DFT results

rev-vdW-DF2//r2SCAN+rVV10 run on fluorinated wz-ZnO(10-10), 11.9 F nm⁻², ligand transfer F* + HI → I* + HF, which hands I to a top Zn atom (originally bonded to 4 F and 1 O), 1.34 nm² slab cell (remark: not checked against measurements; the surface is metastable, as it has a lower form) finished: energy of the lowest-energy bound state located relative to the separated reactants = -1.30 eV, reaction energy from the most strongly bound state found to the separated products = 0.46 eV
RPBE//r2SCAN+rVV10 run on (100) surface of HfF4, ligand transfer F* + SiHCl(CH3)2 → Cl* + SiHF(CH3)2, which hands Cl to a top Hf atom (originally bonded to 6 F), 1.52 nm² slab cell (remark: not checked against measurements) finished: energy of the lowest-energy bound state located relative to the separated reactants = 0.01 eV, reaction energy from the most strongly bound state found to the separated products = 0.01 eV